{"formula": "trimanganese silicide (010)", "sg": "#59", "case": "MnSi termination above 2 Mn", "xc": "DFT (r2SCAN)", "work function Φ [eV]": 4.00}
{"formula": "monoclinic zirconium dioxide", "case": "defect pair of an Al atom occupying a Zr lattice site and a Mg atom occupying a Zr lattice site", "xc": "DFT (r2SCAN)", "remark": "the host may rearrange around Al_Zr–Mg_Zr(0); the host may rearrange around Al_Zr–Mg_Zr(-1)", "acceptor ionization energy (0/-) [eV]": 0.25}
{"formula": "Ba2LaSbO6", "sg": "R-3", "case": "Mn on Sb's site", "xc": "r2SCAN with HSE06 band edges", "spectral width of the emission at room temperature (h⁺ capture, initial q = -2) [eV]": 0.69}
{"formula": "CdSe", "sg": "P63mc", "case": "interstitial Cd", "xc": "DD-RSH-CAM", "remark": "further charges may be stable", "ε(2+/+) − Ev [eV]": 2.00, "Ec − ε(2+/+) [eV]": 0.06, "ε(+/0) − Ev [eV]": 2.04, "donor ionization energy (+/0) [eV]": 0.02}
{"formula": "bixbyite yttria", "case": "defect pair of a Ge atom occupying an Y lattice site and an Y vacancy", "xc": "DFT (r2SCAN)", "E(d = 5.31 Å) − E(nearest pair) for q = -2 (lowest found) [eV]": 0.65, "E(d = 5.35 Å) − E(nearest pair) for q = -2 (lowest found) [eV]": 0.72}
{"formula": "CsMgH3 (10-14)", "sg": "#166", "case": "a half layer of Mg2H2 termination above 2 H, from the bulk band edges", "xc": "hybrid DFT (HSE06)", "ionization potential (IP) [eV]": 5.38}
{"formula": "La2Pt3Al4Si2 (130)", "sg": "#65", "case": "La termination above Al", "xc": "DFT (r2SCAN)", "work function Φ [eV]": 3.13}
{"formula": "Zr(PO4)F", "sg": "#15", "case": "Al atom occupying a Zr lattice site", "xc": "r2SCAN with HSE06 band edges", "remark": "further charges may be stable", "E_ZPL (electron capture, initial charge 0) [eV]": 4.30, "Franck-Condon shift dFC for capture of an electron by a center of charge 0 [eV]": 1.59, "average vibrational quantum for electron capture by a centre of charge 0 [meV]": 87, "Huang–Rhys factor S (lower bound, electron capture, q = 0)": 18.2, "classical electron capture barrier ΔEb (initial charge 0) [eV]": 1.16, "peak emission energy Eem for electron capture at charge 0 (if radiative) [eV]": 2.71}
{"formula": "CuMg2GaSe4", "sg": "#121", "case": "Zn atom occupying a Ga lattice site", "xc": "r2SCAN with HSE06 band edges", "remark": "further charges may be stable", "acceptor ionization energy (0/-) [eV]": 0.53, "Ec − ε(0/-) [eV]": 1.68}
{"formula": "PbGaO(BO3)", "sg": "Pnma", "case": "(101) surface, ending in O over B, Pb, 2 O, Pb and O, from the bulk band edges", "xc": "hybrid DFT (HSE06)", "EA [eV]": 3.08}
{"formula": "CaLaAl3O7 (100)", "sg": "#35", "case": "a half layer of O termination above AlO, from the bulk band edges", "xc": "hybrid DFT (HSE06)", "EA [eV]": 1.28}
{"formula": "Ba2S", "sg": "P4/nmm", "xc": "r2SCAN+rVV10", "exfoliation energy [meV/Å²]": 42.3, "E_exfol/atom [meV/atom]": 144, "monolayer DOS at EF [per eV per atom]": 0.83, "monolayer work function [eV]": 2.26, "layer height h from lowest to highest nucleus [Å]": 9.34}
{"formula": "ordered Cd0.2Zn0.8Te0.8Se0.2", "sg": "#44", "case": "F atom occupying a Te lattice site, Wyckoff position 4d (0, 0.3, 0.28), growth conditions most favorable for the defect", "xc": "r2SCAN+rVV10 with HSE06 band edges", "formation energy ΔEf with the Fermi level at the center of the bandgap [eV]": 1.68}
{"formula": "Mg3ZnO4", "sg": "Cm", "case": "(010) surface, ending in Mg3ZnO4 over Mg3ZnO4", "xc": "DFT (r2SCAN)", "outward shift δz of outer Mg atoms with respect to mid-slab [Å]": -0.12, "outward shift δz of outer Zn atoms with respect to mid-slab [Å]": -0.28, "outward shift δz of outer O atoms with respect to mid-slab [Å]": -0.02}
{"formula": "AgZn2InS4 (110)", "sg": "#121", "case": "AgInS2 termination above Zn2S2, from the bulk band edges", "xc": "DFT (r2SCAN)", "EA [eV]": 4.40}
{"formula": "Pd7Se4", "sg": "#18", "case": "neutral Pd vacancy, lattice site 2a (0 0 0.18), μ_Pd at the Pd-rich limit", "xc": "DFT (r2SCAN)", "defect formation energy [eV]": 0.40}